Computed values

Calculations on a layer of CH3 adsorbed on the scandium/silicon-terminated (010) facet of ScSi (indexed with c < a < b) (surface cell area 1.16 nm²) with optB88-vdW//rev-vdW-DF2 (remark: not checked against measurements; the surface itself rearranges; at best metastable in rev-vdW-DF2; the program warned about an electronic state) yield an average adsorption energy per adsorbate at a coverage of 12.0 nm⁻² (negative if bound) of -1.43 eV.
With rev-vdW-DF2, we obtain for an adlayer of NO on Si-terminated IrSi(011) (axes b < a < c) (1.57 nm² cell) (remark: not checked against measurements; lies above a mixture of thinner and denser layers in rev-vdW-DF2) an average adsorption energy per adsorbate at a coverage of 5.1 nm⁻² (negative if bound) of -1.66 eV.
Calculations on an adlayer of COD on Ir(211) (1.09 nm² cell, cod: 1,5-cyclooctadiene) with optB88-vdW//rev-vdW-DF2 (remark: not checked against measurements) yield an average adsorption energy per adsorbate at a coverage of 0.9 nm⁻² (negative if bound) of -3.17 eV, an average adsorption energy per adsorbate at a coverage of 1.8 nm⁻² (negative if bound) of -2.93 eV and an average adsorption energy per adsorbate at a coverage of 2.7 nm⁻² (negative if bound) of -2.43 eV.
With rev-vdW-DF2, we obtain for the (110) facet of NiAl, Al/Ni-terminated, with adsorbed AlCl (surface cell area 0.94 nm²) (remark: not checked against measurements; a forced packing, past saturation) an average adsorption energy per adsorbate at a coverage of 12.8 nm⁻² (negative if bound) of -1.50 eV.
With rev-vdW-DF2, we obtain for the CH3 overlayer on C54 TiSi2(131) (mixed Si/Ti termination, a < b < c) (surface cell area 1.11 nm²) (remark: not checked against measurements) an average adsorption energy per adsorbate at a coverage of 0.9 nm⁻² (negative if bound) of -2.33 eV, an average adsorption energy per adsorbate at a coverage of 2.7 nm⁻² (negative if bound) of -2.31 eV, an average adsorption energy per adsorbate at a coverage of 5.4 nm⁻² (negative if bound) of -2.28 eV, an average adsorption energy per adsorbate at a coverage of 7.2 nm⁻² (negative if bound) of -2.17 eV, an average adsorption energy per adsorbate at a coverage of 8.1 nm⁻² (negative if bound) of -2.10 eV and an average adsorption energy per adsorbate at a coverage of 9.0 nm⁻² (negative if bound) of -2.01 eV.
With rev-vdW-DF2, we obtain for an adlayer of atomic Zn on Mo(110) (1.12 nm² cell) (remark: not checked against measurements) an average adsorption energy per adsorbate at a coverage of 0.9 nm⁻² (negative if bound) of -1.49 eV, an average adsorption energy per adsorbate at a coverage of 14.3 nm⁻² (negative if bound) of -1.83 eV and an average adsorption energy per adsorbate at a coverage of 18.7 nm⁻² (negative if bound) of -1.57 eV.
Calculations on the (110) facet of RhAl, Al/Rh-terminated, with adsorbed AlF (surface cell area 1.01 nm²) with optB88-vdW//rev-vdW-DF2 (remark: not checked against measurements; the surface itself rearranges) yield an average adsorption energy per adsorbate at a coverage of 8.9 nm⁻² (negative if bound) of -2.71 eV.
Calculations on an adlayer of C6H6 on Al-terminated Al3Ti(110) (1.87 nm² cell) with optB88-vdW//rev-vdW-DF2 (remark: not checked against measurements; at best metastable in rev-vdW-DF2; a forced packing, past saturation) yield an average adsorption energy per adsorbate at a coverage of 4.3 nm⁻² (negative if bound) of 0.95 eV.
Calculations on an adlayer of dmbd on Ru(0001) (1.59 nm² cell, dmbd: 2,3-dimethylbutadiene) with r²SCAN+rVV10//rev-vdW-DF2 (remark: not checked against measurements; a forced packing, past saturation) yield an average adsorption energy per adsorbate at a coverage of 3.8 nm⁻² (negative if bound) of -1.44 eV and an average adsorption energy per adsorbate at a coverage of 4.4 nm⁻² (negative if bound) of -0.76 eV.
Calculations on NH3-covered Si-terminated NbSi2(10-12) (surface cell area 1.53 nm²) with r²SCAN+rVV10//rev-vdW-DF2 (remark: not checked against measurements; the surface itself rearranges) yield an average adsorption energy per adsorbate at a coverage of 2.6 nm⁻² (negative if bound) of -0.81 eV and an average adsorption energy per adsorbate at a coverage of 3.9 nm⁻² (negative if bound) of -0.73 eV.
Calculations on the (100) facet of HfN, Hf/N-terminated, with adsorbed CH3 (surface cell area 1.03 nm²) with r²SCAN+rVV10//rev-vdW-DF2 (remark: not checked against measurements; the surface itself rearranges; at best metastable in rev-vdW-DF2; a forced packing, past saturation; the program warned about an electronic state) yield an average adsorption energy per adsorbate at a coverage of 13.6 nm⁻² (negative if bound) of -1.02 eV.
With RPBE//rev-vdW-DF2, we obtain for C6H6 on CsCl-type RuSi(110) with mixed Ru/Si termination (surface cell area 1.7 nm²) (remark: not checked against measurements) an average adsorption energy per adsorbate at a coverage of 0.6 nm⁻² (negative if bound) of 0.69 eV and an average adsorption energy per adsorbate at a coverage of 1.2 nm⁻² (negative if bound) of 0.78 eV.
With optB88-vdW//rev-vdW-DF2, we obtain for an adlayer of NH3 on Si/Ti-terminated Ti5Si3(0001) (1.44 nm² cell) (remark: not checked against measurements; a forced packing, past saturation; its magnetic state may differ from rev-vdW-DF2's; the program warned about an electronic state) an average adsorption energy per adsorbate at a coverage of 6.9 nm⁻² (negative if bound) of -0.79 eV.
Calculations on NH3-covered Si-terminated Mo5Si3(110) (surface cell area 1.01 nm²) with optB88-vdW//rev-vdW-DF2 (remark: not checked against measurements; a forced packing, past saturation) yield an average adsorption energy per adsorbate at a coverage of 6.0 nm⁻² (negative if bound) of -0.33 eV.
Calculations on an adlayer of tmeda on Ni/Si-terminated NiSi(010) (axes b < a < c) (1.73 nm² cell, tmeda: tetramethylethylenediamine) with rev-vdW-DF2 (remark: not checked against measurements) yield an average adsorption energy per adsorbate at a coverage of 0.6 nm⁻² (negative if bound) of -2.01 eV, an average adsorption energy per adsorbate at a coverage of 1.2 nm⁻² (negative if bound) of -1.67 eV, an average adsorption energy per adsorbate at a coverage of 1.7 nm⁻² (negative if bound) of -1.41 eV and an average adsorption energy per adsorbate at a coverage of 2.3 nm⁻² (negative if bound) of -1.13 eV.
Calculations on surface-bound NO on the (111) facet of nickel (surface cell area 0.85 nm²) with rev-vdW-DF2 (remark: not checked against measurements) yield an average adsorption energy per adsorbate at a coverage of 14.2 nm⁻² (negative if bound) of -2.16 eV and an average adsorption energy per adsorbate at a coverage of 15.3 nm⁻² (negative if bound) of -2.06 eV.
With rev-vdW-DF2, we obtain for surface-bound CO on the (111) facet of platinum (surface cell area 1.29 nm²) an average adsorption energy per adsorbate at a coverage of 0.8 nm⁻² (negative if bound) of -1.92 eV, an average adsorption energy per adsorbate at a coverage of 2.3 nm⁻² (negative if bound) of -1.83 eV, an average adsorption energy per adsorbate at a coverage of 4.7 nm⁻² (negative if bound) of -1.79 eV, an average adsorption energy per adsorbate at a coverage of 7.0 nm⁻² (negative if bound) of -1.74 eV, an average adsorption energy per adsorbate at a coverage of 9.3 nm⁻² (negative if bound) of -1.65 eV and an average adsorption energy per adsorbate at a coverage of 11.7 nm⁻² (negative if bound) of -1.43 eV.
Calculations on an adlayer of tmeda on Co/Si-terminated CoSi(100) (1.17 nm² cell, tmeda: tetramethylethylenediamine) with RPBE//rev-vdW-DF2 (remark: not checked against measurements) yield an average adsorption energy per adsorbate at a coverage of 0.9 nm⁻² (negative if bound) of -0.16 eV, an average adsorption energy per adsorbate at a coverage of 1.7 nm⁻² (negative if bound) of 0.35 eV and an average adsorption energy per adsorbate at a coverage of 2.6 nm⁻² (negative if bound) of 0.47 eV.
With rev-vdW-DF2, we obtain for an adsorption layer of PF3 on the molybdenum/nitrogen-terminated (001) facet of beta-phase Mo2N (surface cell area 1.08 nm²) (remark: not checked against measurements; at best metastable in rev-vdW-DF2) an average adsorption energy per adsorbate at a coverage of 0.9 nm⁻² (negative if bound) of -1.45 eV, an average adsorption energy per adsorbate at a coverage of 3.7 nm⁻² (negative if bound) of -1.42 eV and an average adsorption energy per adsorbate at a coverage of 4.6 nm⁻² (negative if bound) of -1.40 eV.
Calculations on surface-bound CO on the (111) facet of rhodium (surface cell area 1.01 nm²) with RPBE//rev-vdW-DF2 yield an average adsorption energy per adsorbate at a coverage of 12.9 nm⁻² (negative if bound) of -1.11 eV and an average adsorption energy per adsorbate at a coverage of 15.9 nm⁻² (negative if bound) of -0.66 eV.
With optB88-vdW//rev-vdW-DF2, we obtain for an adlayer of tmeda on Al/Co-terminated CoAl(110) (1.6 nm² cell, tmeda: tetramethylethylenediamine) (remark: not checked against measurements) an average adsorption energy per adsorbate at a coverage of 0.6 nm⁻² (negative if bound) of -1.56 eV, an average adsorption energy per adsorbate at a coverage of 1.3 nm⁻² (negative if bound) of -1.45 eV and an average adsorption energy per adsorbate at a coverage of 1.9 nm⁻² (negative if bound) of -1.23 eV.
With optB88-vdW//rev-vdW-DF2, we obtain for CH3-covered Al-terminated RuAl(100) (surface cell area 1.07 nm²) (remark: not checked against measurements) an average adsorption energy per adsorbate at a coverage of 0.9 nm⁻² (negative if bound) of -2.38 eV, an average adsorption energy per adsorbate at a coverage of 2.8 nm⁻² (negative if bound) of -2.36 eV, an average adsorption energy per adsorbate at a coverage of 5.6 nm⁻² (negative if bound) of -2.33 eV, an average adsorption energy per adsorbate at a coverage of 6.5 nm⁻² (negative if bound) of -2.28 eV, an average adsorption energy per adsorbate at a coverage of 7.4 nm⁻² (negative if bound) of -2.23 eV and an average adsorption energy per adsorbate at a coverage of 8.4 nm⁻² (negative if bound) of -2.15 eV.
With rev-vdW-DF2, we obtain for an adlayer of CO on Ni-terminated δ-Ni2Si(100) (axes b < a < c) (1.05 nm² cell) (remark: not checked against measurements) an average adsorption energy per adsorbate at a coverage of 1.0 nm⁻² (negative if bound) of -1.84 eV, an average adsorption energy per adsorbate at a coverage of 3.8 nm⁻² (negative if bound) of -1.88 eV, an average adsorption energy per adsorbate at a coverage of 5.7 nm⁻² (negative if bound) of -1.74 eV, an average adsorption energy per adsorbate at a coverage of 7.6 nm⁻² (negative if bound) of -1.67 eV, an average adsorption energy per adsorbate at a coverage of 8.6 nm⁻² (negative if bound) of -1.51 eV and an average adsorption energy per adsorbate at a coverage of 9.6 nm⁻² (negative if bound) of -1.39 eV.
Calculations on an adlayer of cod on Cu(111) (0.9 nm² cell, cod: 1,5-cyclooctadiene) with r²SCAN+rVV10//rev-vdW-DF2 (remark: not checked against measurements) yield an average adsorption energy per adsorbate at a coverage of 1.1 nm⁻² (negative if bound) of -0.95 eV and an average adsorption energy per adsorbate at a coverage of 2.2 nm⁻² (negative if bound) of -0.89 eV.